LDA run on 3R-CaSi₂ finished: mean density of states in a window of roughly ±0.2 eV centred on EF = 0.285 states/eV per atom, ⟨vF⟩ = 4.076 10⁵ m/s
PBE+D3(BJ) run on beta-Sn [I4₁/amd, #141] finished: mean density of states in a window of roughly ±0.2 eV centred on EF = 0.473 states/eV per atom, ⟨vF⟩ = 12.85 10⁵ m/s, direction-averaged Drude plasma frequency = 9.090 eV, bare in-plane plasma frequency ωp,ab = 9.340 eV, Drude plasma frequency for light polarized along c = 8.568 eV, ⟨ρλ⟩ (orientational average) = 8.236 10⁻¹⁶ Ω m²
r2SCAN run on HfTa2C3 [P-3m1] finished: mean density of states in a window of roughly ±0.2 eV centred on EF = 0.249 states/eV per atom
WC run on rocksalt TiN [Fm3̄m, #225] finished: mean density of states in a window of roughly ±0.2 eV centred on EF = 0.406 states/eV per atom, ⟨vF⟩ = 7.268 10⁵ m/s
PBEsol run on VZrC₂ [P4/mmm, #123] finished: mean density of states in a window of roughly ±0.2 eV centred on EF = 0.475 states/eV per atom, ⟨vF⟩ = 4.015 10⁵ m/s, GH = 181.3 GPa, Young's modulus E in the Hill approximation = 440.8 GPa, stiffness matrix element C11 = 489.4 GPa, stiffness matrix element C12 = 167.7 GPa
PW91 run on body-centered tetragonal In, at 4 GPa finished: mean density of states in a window of roughly ±0.2 eV centred on EF = 0.426 states/eV per atom, ⟨vF⟩ = 16.23 10⁵ m/s
PBE run on CsCl-type NiBe finished: mean density of states in a window of roughly ±0.2 eV centred on EF = 0.493 states/eV per atom, ⟨vF⟩ = 4.456 10⁵ m/s
rev-vdW-DF2 run on RuNbSi [F4̄3m, #216] finished: mean density of states in a window of roughly ±0.2 eV centred on EF = 1.225 states/eV per atom, ⟨vF⟩ = 3.192 10⁵ m/s
LDA run on Al₂Cu [P3̄m1, #164], on the lattice of NiAl2 finished: mean density of states in a window of roughly ±0.2 eV centred on EF = 0.213 states/eV per atom
PBEsol run on InTe [Fm-3m], at 2 GPa finished: mean density of states in a window of roughly ±0.2 eV centred on EF = 0.435 states/eV per atom, ⟨vF⟩ = 10.58 10⁵ m/s, direction-averaged Drude plasma frequency = 7.133 eV, ⟨ρλ⟩ (orientational average) = 11.33 10⁻¹⁶ Ω m²
PBEsol run on CsCl-type RuV finished: mean density of states in a window of roughly ±0.2 eV centred on EF = 1.530 states/eV per atom, ⟨vF⟩ = 3.141 10⁵ m/s, direction-averaged Drude plasma frequency = 6.059 eV, ⟨ρλ⟩ (orientational average) = 5.035 10⁻¹⁶ Ω m²
r2SCAN run on hexagonal TiB₂, +1% biaxial strain in the (0001) plane finished: mean density of states in a window of roughly ±0.2 eV centred on EF = 0.128 states/eV per atom, direction-averaged Drude plasma frequency = 3.549 eV, Drude plasma frequency for light polarized along c = 3.323 eV, ⟨ρλ⟩ (orientational average) = 23.89 10⁻¹⁶ Ω m², ρλ perpendicular to the c-axis = 22.05 10⁻¹⁶ Ω m², ρλ figure of merit for c-axis transport = 28.69 10⁻¹⁶ Ω m²